Calculated properties

Calculations on the strontium aluminum oxide SrAl2O4 (space group P21/c) (ion: Cu, by: interstitial, directions: 1) with a search for hops corrected in HSE06 (with a learned potential, which alone relaxed some or all structures) yield a HSE06 diffusion barrier for interstitial copper along the most favourable path of 1.927 eV.
With r2SCAN+U, we obtain for the calcium cobalt aluminum oxide Ca24Co5AlO36 (space group P-3) a shear modulus μ of 66 GPa and an elastic modulus (E) of 168 GPa.